crystal & symmetry & system & theory & theoretical minimum direct band gap [eV] \\
\hline
Pt3Hf3Ge2C & I-4m2 & on the lattice of Ti3Pt3Ge2C & PBEsol0 & 1.658 \\
Cs2HfCl4Br2 & C2/m & +3% biaxial strain in the (100) plane & SCAN & 4.136 \\
SnPbSeTe & Amm2 & +2% biaxial strain in the (010) plane & HSE12s & 0.793 \\
Na2ZnO2 & Ibam & - & r2SCAN meta-GGA & 2.011 \\
ZnCdSeTe & I212121 & at 8 GPa & MS0 & 1.235 \\
NbScSr2O6 & Fm-3m & - & HSE06 hybrid DFT & 4.285 \\
Au2RbKCs2P2 & Pm & at 2 GPa & MGGAC & 1.243 \\
BiAsO4 & I41/a & - & HSE06 hybrid DFT & 4.568 \\